DFT results

optB86b-vdW gives a nanosheet of InSe (indium monoselenide) (parallel bilayer, Se-on-Se stacking) an ionization potential (IP) of 5.91 eV.
HSE gives a nanosheet of GeSb₂Se₄ (bilayer, one layer rotated by 180°, Se directly above Se) (remark: doubtful: the step to a band edge, which was taken from another method's bands, may not hold here) a work function Φ of 5.91 eV.
GGA-PBEsol gives ordered TiSe₀.₅S₀.₅ in Pmc2₁ ((1,1) superlattice) a theoretical density of 5.443 g/cm3, an average nearest-neighbor distance ⟨dNN⟩ of 2.445 Å, a cell parameter a of 3.336 Å, a lattice constant b of 6.019 Å, a length of lattice vector c of 6.283 Å and a mean separation ⟨d⟩ between selenium and its 6 closest neighbors of 2.545 Å.
GGA-PBE predicts that AlInN₆Y₄ in Pmmm ((1,1) superlattice) (remark: doubtful) has a conduction-band effective mass of 0.33 m₀.
r2SCAN+rVV10 predicts that a nanosheet of Bi₂SSe₂ (bilayer, 0° twist, Se atop Bi) has an ionization potential (IP) of 5.88 eV.
LDA (VWN) gives a sheet of ZrTiBr2 (two layers, parallel, Br over Ti) a N(E) within ~0.2 eV of EF of 0.605 states/eV per atom.
r2SCAN+D3(BJ) gives a nanosheet of SSeSi (parallel bilayer, Se-on-Se stacking) (remark: doubtful) an electron affinity of 5.49 eV.
GGA-PBEsol gives ZrTiNb2Si4 in Pmmm (1 + 1 superlattice) (remark: doubtful: it includes the strain energy of another functional's geometry) an E_form of -0.51 eV/atom.
r2SCAN+D3(BJ) predicts that a nanosheet of ordered In₀.₅Ga₀.₅S (two monolayers stacked with a 180° twist, sulfur above gallium) has a theoretical direct band gap of 1.761 eV.
PBE+D3(BJ) gives a nanosheet of MgCl₂ (magnesium dichloride) an E_form of -1.97 eV/atom.
PBE+D3(BJ) predicts that S₂Te₂VW in P3m1 has a theoretical E_gap of 0.00 eV.
MACE-MPA-0 (machine-learned potential) predicts that CoFeNi in I4mm has an average volume per atom of 11.3 Å³ per atom.
GGA-PBEsol gives ordered Hf₀.₅Ti₀.₅Si in P2₁/m an E_form of -0.86 eV/atom.
WC predicts that AlInB2N4 in P3m1 (1 + 1 superlattice) has a hole eff. mass (directional harmonic avg.) of 0.847 m₀.
PET-MAD-S 1.6 (machine-learned potential) predicts that AsGa₃PSb in Cm has an E_form of -0.37 eV/atom.
PBE+rVV10L predicts that Cu₂Li₂S₄Ti in Cm ((2,2) superlattice) has an E_form of -1.00 eV/atom.
HSE06@PBE gives a nanosheet of WS₂ (tungsten disulphide) (bilayer, 0° twist, S atop W) a theoretical E_gap of 1.89 eV.
PW91 predicts that ordered GaP₀.₅Sb₀.₅ in R3m (remark: doubtful: it includes the strain energy of another functional's geometry) has an E_form of -0.22 eV/atom.
GGA-PBEsol predicts that Ge₃S₂Se₂Sn in Pm ((2,2) superlattice) has a theoretical density of 5.272 g/cm3, an average nearest-neighbor distance ⟨dNN⟩ of 2.607 Å, a cell parameter a of 3.992 Å, a lattice constant b of 7.840 Å, a length of lattice vector c of 11.25 Å and a conventional unit cell angle β of 91.52 °.
PET-MAD-S 1.6+D3(BJ) (machine-learned potential) gives a nanosheet of SnSe₂ (tin(IV) selenide) (parallel bilayer, Se-on-Se stacking) an interlayer binding energy of the bilayer of 0.171 J/m².
RPBE gives BiScO₃ (bismuth scandate) in R3m a theoretical E_gap of 2.97 eV.
LDA gives a sheet of Al2GeI2 (two layers, turned 180°, I over I) a N(E) within ~0.2 eV of EF of 0.222 states/eV per atom and an interlayer binding energy of the bilayer of 0.076 J/m².
LDA predicts that GaAlNAs in P3m1 has a theoretical E_gap of 0.00 eV.
r²SCAN predicts that Mg₃P₄Sb₂ in P4̄3m has a N(E) within ~0.4 eV of EF of 0.234 states/eV per atom.